Computed values

Formula & Space group & Functional & Electronic DOS at the Fermi energy [per eV per atom] \\
\hline
ZnAu₄Mg₂La & R3̄m, no. 166 & r2SCAN & 0.47 \\